First-principles data

We ran hybrid DFT (HSE06) on C on the N site in Ho2Si4CN6 (space group P21/c) (site 4e at 0.46 0.71 0.99) (remark: 4f levels left out) and found that its (1+/0) level relative to the valence band maximum is 0.30 eV, its (1+/0) level's depth below the conduction band minimum is 4.12 eV, its (0/1−) level relative to the valence band maximum is 1.49 eV and its (0/1−) level's depth below the conduction band minimum is 2.93 eV.